Calculated properties

a model fitted to full electron-phonon transport (PBEsol, on bands fitted to HSE06's, with spin-orbit coupling) run on cadmium beryllium telluride (Cd3BeTe4) in I-42m, tetragonal, carriers: electrons finished: maximum n-type power factor (direction-averaged, from a model fitted to full matrix elements) = 8.1 μW/(cm K²)